DFT results

r2SCAN+rVV10 predicts that polar orthorhombic (Pca21) Hf0.5Zr0.5O2 with Sc on 6.25% of the cation sites and compensating vacancies on 1.56% of the O sites ((111) film at +2% biaxial strain, one quasi-random Hf15Zr15Sc2O63 cell, single domain, axis 1 the long one and 3 along the polarization as counted from fluorite) (remark: not checked against measurements) has an out-of-plane d33,f of a substrate-clamped film of 0.24 pm/V.
GGA-PBEsol predicts that polar o-ZrO2 with 6.25% of the cations replaced by La and 1.56% of the O sites left vacant as compensation ((111) thin film under -2% epitaxial strain, equal biaxial, one Zr30La2O63 SQS supercell, single-domain, Cartesian 1 along the longest lattice vector of the polar cell, 3 along +P with fluorite as the zero of polarization) (remark: not checked against measurements) has an out-of-plane d33,f of a substrate-clamped film of -6.22 pm/V.
LDA gives polar o-ZrO2 with 6.25% of the cations replaced by Sc and 1.56% of the O sites left vacant as compensation ((111) thin film under +3% epitaxial strain, equal biaxial, one Zr30Sc2O63 SQS supercell, single-domain, Cartesian 1 along the longest lattice vector of the polar cell, 3 along +P with fluorite as the zero of polarization) (remark: not checked against measurements) an out-of-plane d33,f of a substrate-clamped film of 14.02 pm/V.
LDA gives B-doped wurtzite AlN with B on 8.33% of cation sites ((0001)-oriented film at -2% biaxial strain, single Al44B4N48 special quasirandom structure, monodomain) (remark: the same calculation in r2SCAN+rVV10 missed its lab check) an out-of-plane d33,f of a substrate-clamped film of 2.61 pm/V.
r²SCAN gives magnesium- and titanium-codoped wurtzite AlN, with 8.33% and 8.33% of cation sites occupied, respectively ((0001)-oriented film at -2% biaxial strain, single Al40Mg4Ti4N48 special quasirandom structure, monodomain) (remark: the same calculation in r2SCAN+rVV10 missed its lab check) an out-of-plane d33,f of a substrate-clamped film of 3.61 pm/V.
r2SCAN+rVV10 predicts that polar orthorhombic (Pca21) HfO2 with Be on 3.12% of the cation sites and compensating vacancies on 1.56% of the O sites ((111) film at +2% biaxial strain, one quasi-random Hf31BeO63 cell, single domain, axis 1 the long one and 3 along the polarization as counted from fluorite) (remark: not checked against measurements) has an out-of-plane d33,f of a substrate-clamped film of 0.00 pm/V.
r2SCAN+rVV10 gives polar orthorhombic (Pca21) HfO2 with Si on 6.25% of the cation sites, with the dopants filling adjacent cation planes in turn, normal to the polar phase's c axis (stress-free, Hf30Si2O64 cell, single domain, axis 1 the long one and 3 along the polarization as counted from fluorite) (remark: not checked against measurements) a d33,f of a substrate-clamped film along the c axis of -3.46 pm/V.
GGA-PBEsol gives polar orthorhombic (Pca21) HfO2 ((001) film at 0% biaxial strain, single domain, axis 1 the long one and 3 along the polarization as counted from fluorite) (remark: not checked against measurements) an out-of-plane d33,f of a substrate-clamped film of -3.42 pm/V.
GGA-PBEsol predicts that zinc- and silicon-codoped wurtzite AlN, with 8.33% and 8.33% of cation sites occupied, respectively ((0001)-oriented film at +1% biaxial strain, single Al40Zn4Si4N48 special quasirandom structure, monodomain) (remark: the same calculation in r2SCAN+rVV10 missed its lab check) has an out-of-plane d33,f of a substrate-clamped film of 5.18 pm/V.
GGA-PBEsol predicts that polar o-Hf0.5Zr0.5O2 with 3.12% of the cations replaced by Be and 1.56% of the O sites left vacant as compensation ((111) thin film under -2% epitaxial strain, equal biaxial, one Zr16Hf15BeO63 SQS supercell, single-domain, Cartesian 1 along the longest lattice vector of the polar cell, 3 along +P with fluorite as the zero of polarization) (remark: not checked against measurements) has an out-of-plane d33,f of a substrate-clamped film of -3.15 pm/V.
LDA predicts that Sc-doped wurtzite GaN with Sc on 33.3% of cation sites ((0001)-oriented film at +3% biaxial strain, single Ga32Sc16N48 special quasirandom structure, monodomain) (remark: the same calculation in r2SCAN+rVV10 missed its lab check) has an out-of-plane d33,f of a substrate-clamped film of 18.02 pm/V.
GGA-PBEsol gives La-doped wurtzite GaN with La on 16.7% of cation sites ((0001)-oriented film at -3% biaxial strain, single Ga40La8N48 special quasirandom structure, monodomain) (remark: the same calculation in r2SCAN+rVV10 missed its lab check) an out-of-plane d33,f of a substrate-clamped film of 1.64 pm/V.
r²SCAN predicts that calcium- and silicon-codoped wurtzite AlN, with 16.7% and 16.7% of cation sites occupied, respectively ((0001)-oriented film at +2% biaxial strain, single Al32Ca8Si8N48 special quasirandom structure, monodomain) (remark: the same calculation in r2SCAN+rVV10 missed its lab check) has an out-of-plane d33,f of a substrate-clamped film of 5.22 pm/V.
r²SCAN predicts that polar orthorhombic (Pca21) Hf0.5Zr0.5O2 with Ce on 12.5% of the cation sites ((001) thin film under 0% epitaxial strain, equal biaxial, one Hf14Zr14Ce4O64 SQS supercell, single-domain, Cartesian 1 along the longest lattice vector of the polar cell, 3 along +P with fluorite as the zero of polarization) (remark: not checked against measurements) has an out-of-plane d33,f of a substrate-clamped film of -3.85 pm/V.
r2SCAN+rVV10 predicts that Sc-doped wurtzite AlN with Sc on 8.33% of cation sites ((0001)-oriented film at +3% biaxial strain, single Al44Sc4N48 special quasirandom structure, monodomain) (remark: not checked against measurements) has an out-of-plane d33,f of a substrate-clamped film of 10.17 pm/V.
LDA predicts that orthorhombic Pca2₁ ZrO2 ((111) film with εxx = εyy = +1% in the film plane, monodomain, index 1 for the long axis, index 3 for the polarization direction relative to fluorite) (remark: not checked against measurements) has an out-of-plane d33,f of a substrate-clamped film of -1.31 pm/V.